Simulation summary

Within HSE06, the nitrogen–nitrogen complex (N_{O}–N_{O}) in rutile tin dioxide (charge +2, spin 1, about C1 symmetry, nucleus: Sn with 5 O at 2.01 to 2.08 Å and 1 N at 2.24 Å, 2.93 Å from the atom with the most spin) (remark: the isotropic part lacks core polarization) is found to have an a_iso(¹¹⁹Sn) of -440 MHz and an anisotropic ¹¹⁹Sn hyperfine coupling constant b (A∥ = a + 2b) of -26.3 MHz.